DFT results

Formula & Theory & Remark & E(substitutional O) − E(most stable O state there) [eV] & Interstitial oxygen energy relative to the most stable oxygen state there [eV] \\
\hline
diffusion of oxygen along the Σ3 (112)[1$\bar{1}$0] symmetrical tilt grain boundary in face-centered cubic iridium & r2SCAN & this method missed its lab check & 0.07 & 0.00 \\